| formula | space group | theory | net moment [μB/atom] |
|---|---|---|---|
| TlBaF5 | Pnma | r2SCAN+rVV10 | 0.00 |